Calculated properties

clean Si(001)-2×1, neutral N atom on Si's site, 2.36 nm² cell; r2SCAN+rVV10 (remark: includes a rearrangement of the surface); bond-averaged d(N–host) for N in the surface atomic layer: 1.82 Å; mean length of the N atom's bonds to the host (in the third atomic layer (between the dimer rows)): 1.83 Å; mean length of the N atom's bonds to the host (in the third atomic layer (under a dimer row)): 1.95 Å; mean length of the N atom's bonds to the host (in the fourth atomic layer (between the dimer rows)): 1.84 Å; mean length of the N atom's bonds to the host (in the fourth atomic layer (under a dimer row)): 1.82 Å; mean distance from nitrogen in the sixth atomic layer to its bonded host neighbours: 2.02 Å